DFT results

NiPd3InBi (P3m1) / DFT-LDA / DOS within ~0.2 eV of EF: 0.579 states/eV per atom
tetragonal BaAuGe3 (I4mm) / r²SCAN / DOS within ~0.2 eV of EF: 0.227 states/eV per atom